As$_3$Se$_2$SCl$_3$ (R3) by TASK → CBM effective mass 0.42 m₀
Ba$_4$HfZrO$_8$ (Cmmm) by GGA-PBEsol (remark: doubtful) → CBM effective mass 0.51 m₀
B3PN2 (Cmcm) by r²SCAN+rVV10 → CBM effective mass 0.61 m₀
SiS2 (P21/c) by HSE06+D3(BJ) → CBM effective mass 0.55 m₀
BeAg₂SiTeSe₃ (P1) by HLE17 → CBM effective mass 0.21 m₀
K$_2$Pb$_2$AsSb (P3m1) by OFR2 → CBM effective mass 0.28 m₀
AgCuIn$_2$Se$_4$ (I$\bar{4}$2m) by HLE16 → CBM effective mass 0.13 m₀
AuAlSeS (Cm) by PBEsol+D3(BJ) → CBM effective mass 0.21 m₀